Crystal  Symmetry  System  Method  Theoretical lowest direct band-gap energy E_dir [eV]
Ba2 H2 S1  P-3m1, #164  6 GPa  r2SCAN  2.439